palladium ditelluride (PdTe2) (Pa-3) by r2SCAN meta-GGA -> enthalpy of formation -0.3 eV per atom; vs experimental value: PdTe2 (P-3m1): formation enthalpy -75.75 kJ/mol (298.15 K, solution calorimetry)
NaMoIO6 (P21212) by r2SCAN meta-GGA -> electronic dielectric permittivity ε_el (r2SCAN meta-GGA) 4.02
CdZn2Sb3 (P21/c) by r2SCAN meta-GGA -> enthalpy of formation -0.1 eV per atom
CaScB3O7 (P21) by r²SCAN, harmonic -> minimum optical phonon frequency at q = 0 (r2SCAN, imaginary given as negative) 153 1/cm, highest Γ-point phonon frequency without LO-TO splitting (r2SCAN) 1164 1/cm, minimum r2SCAN phonon frequency at cell-doubling zone-boundary points (negative if imaginary) 115 1/cm, largest imaginary phonon frequency (r2SCAN, given as negative, 0 if none) 0 1/cm, highest r2SCAN phonon frequency 1334 1/cm, ⟨ω_ph⟩ (r2SCAN) 574 1/cm